DFT results

binary-encounter-Bethe (BEB) theory on Hartree-Fock orbitals with an ωB97M-V threshold predicts that gaseous TiCpF2 (name: (cyclopentadienyl)difluorotitanium) (remark: not checked against measurements; Hartree-Fock's electronic state may differ from DFT's) has a total ionization cross section at an incident electron energy of 8 eV of 0.00464 Å², a total ionization cross section at an incident electron energy of 10 eV of 0.455 Å², a total ionization cross section at an incident electron energy of 12 eV of 1.14 Å², a total ionization cross section at an incident electron energy of 15 eV of 2.08 Å², a total ionization cross section at an incident electron energy of 20 eV of 4.69 Å² and a total ionization cross section at an incident electron energy of 30 eV of 9.30 Å².
PBEsol gives anatase TiO2 with 2 Ga for Ti and 2 Cl for O in 8 formula units (lowest arrangement found, stress-free, space group P21, the ideal anatase cell's axes a ≤ b) (remark: the same calculation in PBEsol on the r2SCAN+rVV10 structure missed its lab check; the anatase cell is probably only metastable) an a-axis high-frequency permittivity ε_∞ of 5.66, an ε_∞ along b of 5.66 and an ε_∞ (E ∥ c) of 5.12.
HSE06 (relaxed in HSE06) + transition-state theory with r2SCAN prefactors predicts that two H sitting in one O vacancy of amorphous In-Zn oxide having In:Zn = 1:5 (per-site values, averaged) (remark: a learned potential made the glass; not checked against measurements; in r2SCAN it would probably ionise first at some sites; a larger cell would probably lower r2SCAN's barrier at most sites) has a common logarithm of the lowest-barrier rate per second for two H on metal sites combining into H₂, q = 0, 100 °C of -4.2, a common logarithm of the lowest-barrier rate per second for two H on metal sites combining into H₂, q = 0, 250 °C of 0.9 and a common logarithm of the lowest-barrier rate per second for two H on metal sites combining into H₂, q = 0, 400 °C of 3.8.
ωB97M-V//PBE0-D3(BJ) predicts that the gas-phase reaction Ir(C5Me5)(CO)2 → Ir(C5Me5)(CO) + CO (remark: not checked against measurements; a ground state's spin is unsure) has a BDE at 298 K of 267.2 kJ/mol, a reaction Gibbs free energy at 298 K and 1 bar of 214 kJ/mol, a reaction Gibbs free energy at 500 K and 1 bar of 177 kJ/mol and a reaction Gibbs free energy at 700 K and 1 bar of 140 kJ/mol.
r2SCAN+rVV10 gives (Lu, Ta) co-doped anatase TiO₂ (1 Lu_Ti + 1 Ta_Ti in 8 f.u.) (minimum-energy configuration among those examined, symmetry P2, at zero applied stress, ideal anatase axes ordered a ≤ b) (remark: this method missed its lab check; functionals disagree on whether it's polar; the cell is polar, so this may be a frozen ferroelectric's response; its symmetry isn't settled) a soft-mode wavenumber along a of 93 cm-1, a frequency of the b-polarised soft phonon of 93 cm-1, a polar soft-mode frequency ω_SM along c of 93 cm-1, a soft-mode fraction of the ionic dielectric constant along a of 0.16, a proportion of the ionic dielectric response along b arising from the soft phonon of 0.16 and a relative weight of the soft mode in the phonon part of the permittivity (E ∥ c) of 0.15.
PBEsol on HSE06 geometries gives a vacancy of Si next to interstitial H in 3C-SiC [F-43m] (3C polytype, charge 0, spin 3/2, about C3v symmetry, nucleus: Si with 4 C at 1.88 to 1.89 Å, 4.61 Å from the atom with the most spin, mean of 3 alike) (remark: a state with opposed spins is lower; not HSE06's ground state; the isotropic part lacks core polarization) an A_iso(²⁹Si) of -1.86 MHz and an axial component b of the ²⁹Si hyperfine tensor (A∥ = a + 2b) of -0.52 MHz.
rev-vdW-DF2 gives CHCHCC adsorbed on Al-terminated Al3Ti(110) a Bader net charge Q_ads of -3.19 e, a work function shift on adsorption at 1 adsorbate per 1.4 nm² of -0.17 eV and a highest harmonic wavenumber of the adsorbate of 3059 cm-1.
r2SCAN gives an In atom (bonded to 6 O; 2.67 Å from the defect) at interstitial H (charge -1; as a hydroxyl; nearest metals In at 2.7 Å, In at 2.7 Å, In at 2.9 Å, In at 3.0 Å and Ga at 3.0 Å) in amorphous In-Ga-Zn oxide (In:Ga:Zn = 3:1:1) (remark: such values missed their lab check, which had only other elements; a learned potential made the glass; metals trap two of the electrons, and in HSE06 such forms are almost never as stable as charge +1) a C_Q(¹¹⁵In) of -84 MHz and a η_Q of 0.65.
r2SCAN-D4//ωB97X-D3(BJ) gives the gas-phase DEA channel BCl₂(OSiH₃) + e⁻ → BCl₂ + SiH₃O⁻ (remark: not checked against measurements) a reaction threshold energy from thermochemistry at 0 K of 2.97 eV.
r2SCAN gives germanium [No. 227] ([221] tensile deformation with full transverse and shear relaxation) (remark: this method missed its lab check) an ideal tensile strength (first maximum of the true stress) of 14.4 GPa and a σ_ideal/E of 0.100.
PBE0-D3(BJ) on r2SCAN+rVV10 geometries predicts that the reaction Ta-O + NH3 → Ta-NH2 + H-O of one molecule with one Ta-O bond in amorphous Ta2O5 (at one 1.92 Å bond picked for a low product, with the attacked Ta bonded to 5 O, and the leaving O to 2 Ta at an angle of 153° to the bond) (remark: a learned potential made the glass; the attacked bond doesn't fully break) has a calculated HOMO–LUMO gap of the transition-state cell at Γ of 4.32 eV and a calculated supercell band gap at Γ in the product state of 5.47 eV.
r2SCAN+rVV10 predicts that Sb(NMe2)3 adsorbed on bare Cu(111) (coverage 1.14 per nm², intact) has a shortest Sb_ads–Cu_surf bond distance of 2.56 angstrom, a shortest N_ads–Cu_surf bond distance of 2.02 angstrom, a maximum change in Sb–N bond length upon adsorption of 0.325 angstrom, a maximum change in C–N bond length upon adsorption of 0.015 angstrom and a maximum change in C–H bond length upon adsorption of 0.011 angstrom.
r2SCAN-D4/SMD//B3LYP-D4 gives the aqueous cleavage of the Si-Si bond of SiH(SiH3)2-SiH3 (a cluster model of silicon) by F⁻ with NH4⁺ (3 further explicit waters, etchant at 1 mol/L, its parts already together, associative path) (remark: this method missed its lab check) a ΔG of the product complex vs. separated reactants (25 °C) of -1.6 kJ/mol.
HSE06 predicts that Zn substituting for W in free-standing monolayer 2H-WS₂ (remark: such sites, shapes and spins missed their lab check) has a net magnetic moment from spin at q = +1 of 1 Bohr magnetons, a Zn–S bond length to the nearest neighbor (q = +1) of 2.49 angstrom, a net Bader charge of Zn in the +1 charge state of 0.98 e, a Zn–S bond length to the nearest neighbor (q = 0) of 2.47 angstrom, a net Bader charge of Zn in the 0 charge state of 1.00 e and a Zn–S bond length to the nearest neighbor (q = -1) of 2.48 angstrom.
PBEsol ΔSCF on HSE06 geometries predicts that an O atom (bonded to 2 Si at 1.59 to 1.60 Å with an angle of 162°; 3.4 Å from the defect's centre; 1.9 Å into the amorphous SiO2 from the interface at the C face (000-1) of 4H-SiC) at a C dangling bond (backed by three Si) with added F (charge 0; at the interface at the C face (000-1) of 4H-SiC) in a stack of model 3 of a 4H-SiC slab with SiO₂-covered polar surfaces (remark: atoms' shifts narrowly missed their lab check; one small model of the interface) has an O 1s chemical shift from the average binding energy in the bulk-like region of the amorphous SiO₂ in the absence of the defect of -0.31 eV, an O 1s initial-state shift with respect to the average binding energy in the interior of the amorphous SiO₂ without the defect of -0.08 eV and a final-state contribution to the O 1s core-level shift relative to the mean line inside defect-free amorphous SiO₂ of -0.23 eV.
r2SCAN+rVV10 predicts that bis(cyclopentadienyl)dihydridomolybdenum adsorbed on a full inhibitor layer of bis(dimethylamino)dimethylsilane (bound by SiMe2(NMe2)2 → SiC4H12N* + C2H6N*; 1.1 per nm²), less one molecule per cell, on pristine TiN(100) (A = 1.78 nm² per cell) has a minimum interatomic distance between H of the adsorbed molecule and Ti of the substrate surface of 1.97 angstrom, a minimum interatomic distance between C of the adsorbed molecule and Ti of the substrate surface of 2.39 angstrom, a minimum interatomic distance between Mo of the adsorbed molecule and N of the substrate surface of 2.16 angstrom, a Δz of the precursor's Mo from the undisturbed layer's top heavy atom, positive above it of -0.8 angstrom and a Q_Bader(adsorbate) of -0.94 e.
r2SCAN predicts that Al on W's site in WSi2 [I4/mmm] (remark: not checked against measurements) has a formation energy relative to the most stable Al site in the extreme W-rich limit, where a native defect has zero formation energy of 7.42 eV, a formation energy relative to the most stable Al site in the extreme Si-rich limit, where a native defect has zero formation energy of 0.00 eV and a formation energy above that of the most favorable Al site, for chemical potentials at the middle of their allowed range of 3.29 eV.
HSE06 on r2SCAN geometries predicts that a Zn atom (bonded to 4 O; 2.76 Å from the defect) at an O vacancy (charge +2; the missing O was bonded to 1 In, 1 Ga and 1 Zn; nearest metals In at 2.2 Å, Ga at 2.4 Å, Zn at 2.7 Å, Zn at 2.8 Å and In at 3.2 Å) in InGaZnO₄ in the amorphous phase (remark: such values missed their lab check; a learned potential made the glass) has a ⁶⁷Zn quadrupole coupling constant (C_Q) of 19.4 MHz.
LAK + Boltzmann transport with a constant relaxation time predicts that Pd₅InAs [No. 123] (cell and coordinates from the r²SCAN meta-GGA) (remark: the same calculation in r2SCAN missed its lab check on Hall coefficients for a constant mean free path; a component's sign depends on the scattering that is assumed) has a weak-field ordinary Hall coefficient at 295 K with the magnetic field along the a axis of 2.49 ×10⁻¹⁰ m³/C, a low-field ordinary Hall coefficient R_H at 295 K for B ∥ c of 4.11 ×10⁻¹⁰ m³/C and an orientation-averaged normal Hall coefficient at 295 K (low field, negative for n-type conduction) of 3.03 ×10⁻¹⁰ m³/C.
rev-vdW-DF2 on r2SCAN+rVV10 geometries predicts that single Hf atom on S-deficient freestanding monolayer 1T-PtS₂, with a closest pair of S atoms removed from the top and bottom surfaces (remark: not checked against measurements; may not be converged; the empty opening is metastable; a trap on the path costs more to leave; leaving the opening costs more) has a penetration barrier through the sheet from the landing site of 0.17 eV.
HSE06 predicts that a tungsten interstitial in hexagonal gallium mononitride (total spin moment of 2 μB in the +2 charge state and 1 μB in the +1 charge state, with a metastable structure in the +2 charge state) (remark: other motions may carry the capture; the carrier changes its orbital on the way; such barriers missed their lab check, and real ones can be far lower) has an activation barrier for capture of a hole at charge +1, Marcus model of 0.40 eV.
r2SCAN+rVV10 predicts that wurtzite-structure Al₀.₆₇Sc₀.₃₃N with 16.7% of its cation sites occupied by Y (0 GPa, one Al₂₄Sc₁₆Y₈N₄₈ quasirandom supercell, spatially uniform +P to −P switching through P6_3/mmc) (remark: this method missed its lab check; real films switch at far lower fields) has an intrinsic coercive field from the maximum slope of the switching path, forward of 11.4 MV/cm and an intrinsic coercive field for backward switching, from the steepest slope of the energy path of 12.1 MV/cm.
r2SCAN+rVV10 predicts that one lithium atom on an unsupported, defect-free monolayer of 1T-SnS₂ (at its adsorption site) has a Li Bader charge of 0.91 e and a d_min(Li–S) of 2.45 angstrom.
PBEsol ΔSCF on r2SCAN+rVV10 geometries gives a C atom (bonded to 3 H and O) of intact adsorbed MeOH on W(110) (clean surface) (at a coverage of 0.88/nm²) (remark: its lab check passed, but had no case like this) a C 1s binding energy (referenced to the Fermi level, calibrated to one measured line) of 286.44 eV.